Calculated properties

According to r2SCAN on r2SCAN+rVV10 geometries, a C atom (in C4H11O2Si; bonded to 3 H and O) of the adsorbed product of the step O-Si(nPr)(OMe)2* + H2O → O-Si(nPr)(OH)(OMe)* + MeOH (earlier: Si(nPr)(OMe)3 binds at O-H and loses OMe as MeOH) on amorphous SiO2 with 4.1 OH per nm² (coverage 0.69 per nm²) (remark: one small patch, and a learned potential made the glass; the surface is metastable, as it has a lower form; the product may have lower forms) has a Bader charge of C (ground state) of 0.51 e, a Bader charge of C (with the core hole, counting its charge) of -0.56 e and an adsorbate's gain of Bader electrons with the core hole (which overstates the charge transfer) of 0.06.

At the r²SCAN level, HfO2 + 12.5 at.% Lu + 12.5 at.% Ta (cation basis), orthorhombic Pbca, antipolar (stress-free, one quasi-random Hf24Lu4Ta4O64 cell) (remark: not checked against measurements) shows a shortest edge of the pseudocubic cell of 5.012 Å, a middle edge of the pseudocubic cell of 5.073 Å and a longest edge of the pseudocubic cell of 5.231 Å.

At the r²SCAN level, a Zn atom (bonded to 4 O; 3.33 Å from the defect) at an O vacancy (charge 0; the missing O was bonded to 1 In, 1 Ga and 1 Zn; nearest metals In at 1.1 Å, Zn at 1.8 Å, Ga at 2.9 Å, Zn at 3.1 Å and Zn at 3.3 Å) in amorphous In-Ga-Zn-O (In:Ga:Zn = 1:1:4) (remark: not checked against measurements; a learned potential made the glass; with the core hole its sign may differ) shows an initial-state Zn 1s binding-energy shift (relative to its element's mean in the defect-free film) of 0.19 eV and an initial-state Zn 1s binding-energy shift (relative to the same atom without the defect) of -0.12 eV.

According to PBE0-D3(BJ)/SMD//B3LYP-D4, Si-O bond breaking by F⁻(aq) in SiO2 modeled as a Si(OSiH3)2Cl-OSiH3 cluster (3 further explicit waters, etchant at 1 mol/L, associative path) (remark: this method missed its lab check) has a Gibbs energy of the reactant complex relative to the separated reactants (25 °C) of 37.7 kJ/mol, a Gibbs energy of the first transition state relative to the separated reactants (Si-F forms, 25 °C) of 45.9 kJ/mol, a Gibbs energy of the intermediate relative to the separated reactants (adduct, 25 °C) of 9.9 kJ/mol, a Gibbs energy of the second transition state relative to the separated reactants (Si-O breaks, 25 °C) of 93.3 kJ/mol and a Gibbs energy of the product complex relative to the separated reactants (25 °C) of 20.1 kJ/mol.

According to r2SCAN+rVV10, an O atom (bonded to C, and to Ti of the surface; O-C 1.17 Å, O-surface Ti 2.46 Å; one of 3 alike) of intact adsorbed Mo(CO)6 on bare TiN(100) (coverage 0.86 per nm²) has a height above the adsorbate-free surface's top heavy atom of 2.4 Å.

According to rev-vdW-DF2, Cd on Ga's site in free-standing monolayer GaSe (remark: a lower bound, as the guest's own compounds aren't counted; not checked against measurements) has a formation energy when neutral (Ga-rich, with Cd from hcp Cd) of 1.16 eV and a formation energy when neutral (Se-rich, with Cd from hcp Cd) of 0.10 eV.

According to RPBE, a single Ir adatom at a B step (with a triangular microfacet), with Ni in every second site of its edge, of Ir(111) (remark: the same calculation in r2SCAN+rVV10 missed its lab check on metal adatoms; the adatom is metastable, as it's lower once it enters or rearranges the surface; the added element's arrangement is assumed) has an adsorption energy at the step's foot, from the free atom (negative if bound) of -5.543 eV.

According to r2SCAN+rVV10, AlMe2Cl adsorbed on hydroxylated monoclinic HfO2(-111), with 2.3 terminal OH, 2.3 bridging OH and 2.3 H2O per nm² (coverage 0.76 per nm², intact) (remark: not checked against measurements; counts from the monomer, though the vapour can be largely dimers; a bond of the surface opens) has an adsorption energy (negative if bound) of -2.26 eV.

At the r2SCAN on r2SCAN+rVV10 geometries level, the reaction B-N + H2O → B-OH + H-N of one molecule with one B-N bond in amorphous SiBCN with 8% H (modelled as Si28B24N54C8H10) (mean over 3 typical bonds) (remark: barely checked against measurements; the glass is a bond-switching model; this glass's gap and easiest reactions may be those of defects; probably about 0.2 eV too low, to judge by coupled cluster on molecules; many such bonds gave no path; at some sites the attacked bond doesn't fully break) shows a transition-state energy (relative to the free gas and the empty glass) of 1.14 eV and an activation barrier (from the molecule's lowest state beside the bond) of 1.59 eV.

According to GGA-PBEsol, Sr-substituted polar orthorhombic Hf0.5Zr0.5O2 with Sr on 3.12% of cation sites and 1.56% of the O sites vacant to compensate it ((001) film at 0% biaxial strain, one quasi-random Zr16Hf15SrO63 cell) (remark: not checked against measurements) has a lattice constant a of 5.253 Å, a lattice constant b of 5.040 Å and a lattice constant c of 5.080 Å.

At the HSE06 ΔSCF on r2SCAN+rVV10 geometries level, a surface In atom (bonded to 4 O, and to 2 F of the adsorbate; 1.3 Å below the adsorbate-free surface's top heavy atom) beside intact adsorbed WF6 on amorphous InGaZnO4 bearing 6.9 OH groups per square nanometer (coverage 0.86 per nm²) (remark: its lab check passed, but had no case like this; one small patch, and a learned potential made the glass; the surface is metastable, as it has a lower form; a bond of the surface opens) shows a core-level In 3d5/2 binding-energy shift (relative to the substrate's own line) of 0.85 eV.

At the DD-r2SCAN level, substitutional rhodium on the silicon site (RhSi) in 4H-CSi in No. 186 (on the hexagonal site of Si, net spin 0 μB at charge +1 and 1 μB at charge 0) shows a transition level above valence band (+1/0) of 1.70 eV and a transition level below conduction band (+1/0) of 1.81 eV.

According to HSE, C on N's site next to interstitial H in wurtzite AlN in P63mc (in its lowest form at each charge) (remark: not checked against measurements) has a relaxation volume (charge 0) of 4.8 Å³, a slope of the formation energy with tensile biaxial strain in the (001) plane (charge 0) of -76 meV/%, a slope of the formation energy with tensile strain under uniaxial stress along [100] (charge 0, minimum over orientations) of -57 meV/% and a slope of the formation energy with tensile strain under uniaxial stress along [100] (charge 0, maximum over orientations) of -12 meV/%.

According to r2SCAN+rVV10, HfO2 with the monoclinic P21/c structure, Y acceptors on 6.25% of the cation sublattice, O-site vacancies (1.56%) providing charge compensation (clamped to the polar phase's (001) plane at -1% biaxial strain, in its own lowest orientation, one quasi-random Hf30Y2O63 cell) (remark: not checked against measurements) has a mean static permittivity (at fixed strain) of 16.7, a static permittivity normal to the film (at fixed strain, with its long axis along the film's normal and its twofold axis in the film's plane) of 14.5, a mean optical permittivity of 4.55, a lowest principal static permittivity (at fixed strain) of 14.1, a middle principal static permittivity (at fixed strain) of 17.7 and a highest principal static permittivity (at fixed strain) of 18.3.

At the GGA-PBEsol level, wurtzite AlN with substitutional Ti (8.33% of cations) and substitutional C (8.33% of anions) (stress-free, one quasi-random Al44Ti4C4N44 cell) (remark: the same calculation in r2SCAN+rVV10 missed its lab check) shows an optical permittivity perpendicular to c of 5.11 and an optical permittivity along c of 5.50.

At the r2SCAN+rVV10 level, antipolar orthorhombic Pbca Hf0.5Zr0.5O2 with a gadolinium cation fraction of 6.25% and a compensating oxygen-vacancy concentration of 1.56% of O sites (clamped to the polar phase's (111) plane at -2% biaxial strain, in its own lowest orientation, one quasi-random Hf15Zr15Gd2O63 cell) shows an effective coordination number of O of 3.4 and a mean bond length of O of 2.129 Å.

According to r2SCAN with half a core hole, an O atom (neighbours Ga at 1.91 Å (which has 4 O), In at 2.18 Å (5 O), In at 2.29 Å (6 O), In at 2.36 Å (6 O); 3.76 Å from the defect) at an O vacancy (charge +2; the missing O was bonded to 2 In and 2 Ga; nearest metals In at 2.2 Å, Ga at 2.4 Å, In at 2.5 Å, Ga at 2.6 Å and Ga at 3.4 Å) in amorphous indium-gallium oxide (3:1 In:Ga) (1 eV broadening, energy scale calibrated to ZnO's measured peak) (remark: not checked against measurements; a learned potential made the glass; includes a lasting rearrangement of the glass) has a peak cross-section of the O K-edge absorption (1st of 3 peaks) of 1.45 Mb, a peak cross-section of the O K-edge absorption (2nd of 3 peaks) of 1.06 Mb and a peak cross-section of the O K-edge absorption (3rd of 3 peaks) of 0.67 Mb.

At the PBEsol on r2SCAN+rVV10 geometries level, an m-HfO2 (-111) slab in vacuum (P21/c, 6 cation layers) (bare, doped with 1 La for Hf and 1 interstitial H per 44 Å² cell, dopants in the second cation layer) (remark: the same calculation in r2SCAN+rVV10 missed its lab check) shows a segregation energy from the film's middle (negative if favorable) of -0.085 eV per La.

At the HSE06 ΔSCF level, an O atom (bonded to 3 Al at 1.75 to 1.97 Å; 5.6 Å into the amorphous Al2O3 from the interface) in a stack of amorphous Al2O3 on amorphous InGa3Zn2O8 (remark: atoms' shifts narrowly missed their lab check; one small model of the interface; includes this model's interface dipole) shows a core-level O 1s binding-energy shift (relative to the mean line inside the amorphous InGa3Zn2O8) of 0.14 eV.

At the LDA level, a perovskite SrTiO3/CaTiO3 (111) superlattice (1 and 3 cation planes in turn, stress-free, space group P21, pseudocubic axes a ≤ b ≤ c, single domain at 0 K and fixed strain) (remark: the same calculation in r2SCAN+rVV10 missed its lab check; functionals disagree on how polar it is; the cell is polar, so this may be a frozen ferroelectric's response; omits the quantum motion that keeps real SrTiO3 non-polar) shows a permittivity between fields of ±1 MV/cm (normal to the layers) of 168, a polarization induced by 1 MV/cm (normal to the layers) of 14.75 μC/cm² and an energy density stored at 1 MV/cm (normal to the layers) of 6.64 J/cm³.

According to transition-state theory on CCSD(T)//PBE0-D3(BJ), the gas-phase reaction Zn(NHMe)2 → ZnH(NHMe) + HN=CH2 (remark: not checked against measurements) has a log10 of the high-pressure rate constant in s⁻¹ (200 °C) of -7.0, a log10 of the high-pressure rate constant in s⁻¹ (300 °C) of -3.5 and a log10 of the high-pressure rate constant in s⁻¹ (400 °C) of -1.0.

At the HSE06 on r2SCAN geometries level, an O atom (bonded to 3 Ga; 1.80 Å from the defect) at an O vacancy holding two H (charge +2; as one H on metal and a hydroxyl; the missing O was bonded to 3 Ga; nearest metals Ga at 1.8 Å, Ga at 1.8 Å, Ga at 2.6 Å, Ga at 3.1 Å and Ga at 3.5 Å) in am-Ga2O3 (remark: such values missed their lab check; a learned potential made the glass; the sign means little, as η is near 1) shows a quadrupole coupling C_Q of ¹⁷O of 4.06 MHz.

According to PBEsol ΔSCF on HSE06 geometries, an Al atom (bonded to 4 O at 1.74 to 1.96 Å; 1.7 Å from the defect's centre; 3.4 Å into the amorphous Al2O3 from the interface) at an O vacancy (charge 0; 5.1 Å into the amorphous Al2O3 from the interface) in a stack of a-Al2O3 on a-InGaZn4O7 (remark: atoms' shifts narrowly missed their lab check; one small model of the interface; the frozen core made Al's shifts 12% off in test molecules) has a core-level Al 2p binding-energy shift (relative to the same atom without the defect) of -0.48 eV, an initial-state part of the Al 2p shift (relative to the same atom without the defect) of 0.09 eV and a final-state (screening) part of the Al 2p shift (relative to the same atom without the defect) of -0.57 eV.

According to r2SCAN ΔSCF, an added O atom (bonded to 5 Ti at 2.07 to 2.26 Å; in the electrode's outer plane) at O on N's site (in the electrode's outer plane) in a stack of amorphous HfO2 capacitor with TiN(001) electrodes and 5.2 excess O atoms per nm² (remark: atoms' shifts narrowly missed their lab check; one small model of the interface; the stack has a lower, rebuilt form; the shift's zero is unsure by a few tenths of an eV) has a core-level O 1s binding-energy shift (relative to the mean line 3 to 5.5 Å from the metal in the amorphous HfO2 without the defect) of 0.59 eV.

At the r2SCAN-D4//ωB97X-D3(BJ) level, gaseous MoCl5(AsH3)⁻ (triplet, anion of: (arsine)pentachloromolybdenum) (remark: the singlet is spin-contaminated, so the true gap is probably about twice this) shows an electronic energy of the singlet relative to the triplet of 0.37 eV.

At the ωB97X-D3(BJ) level, gaseous RuH(CH3)(NH2)Cp(CO) (remark: a species has a lower, rearranged form) shows a dipole moment of 2.53 D.

According to ωB97M-V//ωB97X-D3(BJ), the gas-phase dissociation allyl → C2H3 + CH2 (parent molecule: allyl radical) (remark: not checked against measurements) has a bond dissociation energy at 0 K of 5.34 eV.

According to HSE06 on r2SCAN geometries, an O atom (bonded to 3 In and 1 Ga at 1.85 to 2.28 Å) in amorphous indium-gallium oxide (1:1 In:Ga) (defect-free, quenched sample 4) (remark: such values missed their lab check; a learned potential made the glass) has a quadrupole coupling C_Q of ¹⁷O of -2.09 MHz.

According to r2SCAN+rVV10, the removal of one surface atom as SiCl2(g) on initially clean Si(100)-p(2×2) with buckled dimers after adsorption of 10.2 Cl atoms per nm² (1.18 nm² cell) (remark: not checked against measurements; a rebuilt layer, which a real surface needn't reach; an upper bound) has a removal energy (at the easiest site found, with any ligands taken from the surface) of 1.90 eV.

At the r2SCAN on r2SCAN+rVV10 geometries level, the reaction Mg-O + H2O → Mg-OH + H-O of one molecule with one Mg-O bond in MgAl2O4 in non-crystalline form (at one 2.05 Å bond picked as typical, with the attacked Mg bonded to 5 O, and the leaving O to 3 Al and 1 Mg at angles of 96°, 111° and 114° to the bond) (remark: barely checked against measurements; a learned potential made the glass; other bonds change too; probably about 0.2 eV too low, to judge by coupled cluster on molecules; the search is unsure in glasses with a metal; the attacked bond doesn't fully break) shows a transition-state energy (relative to the free gas and the empty glass) of 0.96 eV.

According to scalar-relativistic r2SCAN, the isolated neutral Y–Os diatomic system (lowest electronic state found, head-on collision, by centre-of-mass energy) (remark: not checked against measurements) has a distance of closest approach (at 300 eV) of 0.942 Å, a distance of closest approach (at 1000 eV) of 0.707 Å and a distance of closest approach (at 3000 eV) of 0.519 Å.

At the transition-state theory on rev-vdW-DF2//r2SCAN+rVV10 level, the reaction PhPO3H2 → C6H6O3P* + H* (by C-H scission; PhPO3H2 = phenylphosphonic acid) on clean Mo(110) (1.12 nm² cell, gas at 10 Pa) (remark: this method missed its lab check on sticking probabilities; with estimated vibrations) shows a log10 of the rate constant of the reaction from the adsorbed state in s⁻¹ (250 °C) of 6.1.